1. CaAg3Sn3 (space group R-3): r2SCAN V/N 23.6 Å3/atom
2. Nb2V4Au3C3 (space group C2/c): r2SCAN V/N 13.2 Å3/atom